Crystal	System	Method	Length of the shortest adsorbate-to-surface N-W bond [Å]
N₂ adsorbed on W(110)-(2×1)-O with 0.5 ML O in threefold hollows	coverage 0.88 per nm², intact	RPBE	2.15